First-principles data

formula; theory; remark; result
a-Al0.6B0.4O1.5; r²SCAN+rVV10; a learned potential made the glass; "dens. 2.673 g/cm^3; Young's modulus E 105 GPa; average coordination number of the cations 4.01; mean bond length 1.676 Å; ΔEf -2.93 eV per atom"
B22Co64Ta14 amorphous alloy; DFT (r2SCAN); a learned potential made the glass; "dens. 10.30 g/cm^3; average coordination number Z 12.1; mean bond length 2.464 Å; ΔEf -0.0552 eV per atom"
a-ZrO2-HfO2-La2O3-Y2O3 (19.7 mol% HfO2, 9.8 mol% La2O3 and 5.8 mol% Y2O3, balance ZrO2); r²SCAN+rVV10; a learned potential made the glass; "dens. 6.321 g/cm^3; Young's modulus E 124 GPa; average coordination number of the cations 6.62; mean bond length 2.217 Å; ΔEf -3.73 eV per atom"
amorphous Hf86Ti9Si5 oxide; r²SCAN+rVV10; a learned potential made the glass; "dens. 8.689 g/cm^3; Young's modulus E 149 GPa; average coordination number of the cations 6.32; mean bond length 2.082 Å; ΔEf -3.66 eV per atom"
a-Si0.68B0.24Al0.08OxNy (N/(N+O) = 0.42); r²SCAN+rVV10; a learned potential made the glass; "dens. 2.528 g/cm^3; Young's modulus E 124 GPa; average coordination number of the cations 3.74; mean bond length 1.643 Å; ΔEf -2.02 eV per atom"
a-HfO2-Ta2O5 (25.8 mol% Ta2O5, balance HfO2); r²SCAN+rVV10; a learned potential made the glass; "dens. 8.658 g/cm^3; Young's modulus E 127 GPa; average coordination number of the cations 6.12; mean bond length 2.056 Å; ΔEf -3.42 eV per atom"
a-Y0.53Hf0.47OxNy (N/(N+O) = 0.26); r²SCAN+rVV10; a learned potential made the glass; "dens. 7.273 g/cm^3; Young's modulus E 125 GPa; average coordination number of the cations 5.97; mean bond length 2.227 Å; ΔEf -3.23 eV per atom"
amorphous Si55Al27B11Ti7 oxide; r²SCAN+rVV10; a learned potential made the glass; "dens. 2.463 g/cm^3; Young's modulus E 75.1 GPa; average coordination number of the cations 4.04; mean bond length 1.666 Å; ΔEf -2.96 eV per atom"
amorphous Fe79B13P8; DFT (r2SCAN); a learned potential made the glass; "dens. 7.220 g/cm^3; average coordination number Z 12.1; mean bond length 2.503 Å; ΔEf -0.0251 eV per atom"
amorphous As22Sb21Te34Se23; r²SCAN+rVV10; a learned potential made the glass; "dens. 5.393 g/cm^3; Young's modulus E 20.1 GPa; average coordination number Z 2.57; mean bond length 2.692 Å; ΔEf -0.0107 eV per atom"
a-Ge0.4Se0.6; r²SCAN+rVV10; a learned potential made the glass; "dens. 4.453 g/cm^3; Young's modulus E 22.2 GPa; average coordination number Z 2.76; mean bond length 2.407 Å; ΔEf -0.180 eV per atom"
amorphous P2O5/GeO2-doped SiO2 (13 mol% P2O5 and 10.2 mol% GeO2); r²SCAN+rVV10; a learned potential made the glass; "dens. 2.472 g/cm^3; Young's modulus E 62.6 GPa; average coordination number of the cations 4.07; mean bond length 1.620 Å; ΔEf -2.67 eV per atom"
a-SiO2-SrO-B2O3 (30.7 mol% SrO and 13.6 mol% B2O3, balance SiO2); r²SCAN+rVV10; a learned potential made the glass; "dens. 2.965 g/cm^3; Young's modulus E 54.3 GPa; average coordination number of the cations 4.63; mean bond length 1.994 Å; ΔEf -2.99 eV per atom"
Al16B19Co50Ni15 amorphous alloy; DFT (r2SCAN); a learned potential made the glass; "dens. 7.235 g/cm^3; average coordination number Z 12.0; mean bond length 2.437 Å; ΔEf -0.117 eV per atom"
amorphous Ge34Sb33Te33; r²SCAN+rVV10; a learned potential made the glass; "dens. 5.736 g/cm^3; Young's modulus E 31.5 GPa; average coordination number Z 3.07; mean bond length 2.731 Å; ΔEf 0.0912 eV per atom"
a-Si18Te82; a learned potential; -; "dens. 4.964 g/cm^3; atomic density (N) 27.26 atoms/nm³; MCN 2.515"
a-In0.43Ga0.31Zn0.26O1.37; r²SCAN+rVV10; a learned potential made the glass; "dens. 6.088 g/cm^3; Young's modulus E 102 GPa; average coordination number of the cations 4.96; mean bond length 2.043 Å; ΔEf -1.79 eV per atom"
amorphous Si41B24Al18La17 oxide; r²SCAN+rVV10; a learned potential made the glass; "dens. 3.169 g/cm^3; Young's modulus E 59.4 GPa; average coordination number of the cations 4.31; mean bond length 1.866 Å; ΔEf -3.06 eV per atom"
a-As7Ge19Se52Si22; r²SCAN+rVV10; a learned potential made the glass; "dens. 3.881 g/cm^3; Young's modulus E 21.5 GPa; average coordination number Z 2.88; mean bond length 2.383 Å; ΔEf -0.233 eV per atom"
a-SnO2-SiO2-In2O3 (30.4 mol% SiO2 and 4.7 mol% In2O3, balance SnO2); r²SCAN+rVV10; a learned potential made the glass; "dens. 5.337 g/cm^3; Young's modulus E 98.4 GPa; average coordination number of the cations 5.31; mean bond length 1.975 Å; ΔEf -2.05 eV per atom"
a-Ge15Se77Te8; r²SCAN+rVV10; a learned potential made the glass; "dens. 4.372 g/cm^3; Young's modulus E 14.4 GPa; average coordination number Z 2.33; mean bond length 2.407 Å; ΔEf -0.0443 eV per atom"
amorphous Al57Mg35Ti8 oxide; r²SCAN+rVV10; a learned potential made the glass; "dens. 3.124 g/cm^3; Young's modulus E 126 GPa; average coordination number of the cations 4.61; mean bond length 1.891 Å; ΔEf -3.14 eV per atom"
a-HfO2-Ta2O5-TiO2 (19 mol% Ta2O5 and 14.3 mol% TiO2, balance HfO2); r²SCAN+rVV10; a learned potential made the glass; "dens. 8.272 g/cm^3; Young's modulus E 125 GPa; average coordination number of the cations 6.13; mean bond length 2.049 Å; ΔEf -3.42 eV per atom"
a-ZrO2-La2O3-TiO2-SiO2 (14.9 mol% La2O3, 13.8 mol% TiO2 and 10.3 mol% SiO2, balance ZrO2); r²SCAN+rVV10; a learned potential made the glass; "dens. 5.323 g/cm^3; Young's modulus E 113 GPa; average coordination number of the cations 6.43; mean bond length 2.203 Å; ΔEf -3.61 eV per atom"